Computed values

1. ZrPt2Zn (space group Fm-3m): r²SCAN formation enthalpy -0.9 eV/atom
2. CuC2NH2Br (space group P-1, #2): r²SCAN+rVV10 formation enthalpy -0.1 eV/atom
3. AlGeTe3 (space group Cmc21, #36): r²SCAN+rVV10 formation enthalpy -0.2 eV/atom
4. K2HoScS4 (space group P2/m, #10): r²SCAN formation enthalpy -2.1 eV/atom
5. TlGeTaS5 (space group P-1, #2): r²SCAN formation enthalpy -0.8 eV/atom
6. SrSn4Se6 (space group P1, #1): r²SCAN+rVV10 formation enthalpy -0.7 eV/atom
7. SrZn2Sn2 (space group I4/mmm, #139): r²SCAN formation enthalpy -0.4 eV/atom
8. Na2Ga2SeS2 (space group C2/m, #12): r²SCAN formation enthalpy -1.1 eV/atom
9. Mg2Co3Zn (space group R-3m, #166): r²SCAN formation enthalpy 0.0 eV/atom
10. La2Pd6Si (space group R-3m, #166): r²SCAN formation enthalpy -0.9 eV/atom
11. La2NiPd3Ge4 (space group P-4m2, #115): r²SCAN formation enthalpy -0.8 eV/atom
12. Mn2Fe2Ni2GaAl (space group P-4m2, #115): r²SCAN formation enthalpy -0.2 eV/atom